{"compound": "Ag5Al4", "space_group": "I4/mmm", "system": "(100) surface, 8.7 Å film", "method": "r2SCAN meta-GGA", "remark": "doubtful", "E_vac − E_F [eV]": 4.3}
{"compound": "Ag3Cu", "space_group": "R-3m, No. 166", "system": "(10-10) facet, 8.1 Å thick", "method": "HSE06 hybrid DFT", "E_vac − E_F [eV]": 4.1}